compound  symmetry  system  functional  remark  isotropic hf interaction constant a of ⁶⁹Ga [MHz]  dipolar hyperfine coupling T(⁶⁹Ga) (A∥ = A_iso + 2T) [MHz]
GaN  -  vacancy–F defect pair (V_Ga–F_N), charge +1, spin 1, about Cs symmetry, nucleus: Ga with 4 N at 1.93 to 1.94 Å, 1.93 Å from the atom with the most spin, mean of 2 alike  r²SCAN on HSE06 geometries  the ground state is unsure; the isotropic part lacks core polarization; in a test radical the isotropic part was over 25% off the all-electron value  -50.0  1.92
GaAs  -  vacancy–N defect pair (V_Ga–N_As), charge -2, spin 1/2, about C1 symmetry, nucleus: Ga with 4 As at 2.44 to 2.47 Å, 2.44 Å from the atom with the most spin  DD-PBE0 on HSE06 geometries  the isotropic part lacks core polarization  -25.0  2.10
β-Ga2O3  -  Mg atom occupying a Ga lattice site, charge +1, spin 1, on the Ga site with 6 O at a mean 2.00 Å, about C1 symmetry, nucleus: Ga with 4 O at 1.81 to 1.92 Å, 1.92 Å from the atom with the most spin  DFT-HSE06  the isotropic part lacks core polarization  -39.2  1.05
zinc-blende GaP  F-43m  vacancy of Ga, charge -2, spin 1/2, about C3v symmetry, nucleus: Ga with 4 P at 2.33 to 2.40 Å, 5.8 Å from the atom with the most spin, mean of 3 alike  DD-PBE0 on HSE06 geometries  the isotropic part lacks core polarization  29.2  3.94
monoclinic ZnGaInO4  P2/m  vacancy–Ga defect pair (V_In–Ga_Zn), Ga and Zn ordered in rows, charge -1, spin 1/2, on the In site with 6 O at a mean 2.19 Å, about Cs symmetry, nucleus: Ga with 5 O at 1.85 to 2.17 Å, 4.63 Å from the atom with the most spin, mean of 2 alike  r²SCAN on HSE06 geometries  the isotropic part lacks core polarization; in a test radical the isotropic part was over 25% off the all-electron value  -7.43  0.37
alpha-quartz SiO2  P3221  H–Ga defect pair (H_i–Ga_Si), charge -1, spin 1/2, about C1 symmetry, nucleus: Ga with 3 O at 1.82 to 1.93 Å, part of the defect and with the most spin  r²SCAN on HSE06 geometries  this charge is never the stable one; the isotropic part lacks core polarization; in a test radical the isotropic part was over 25% off the all-electron value  4452  92.0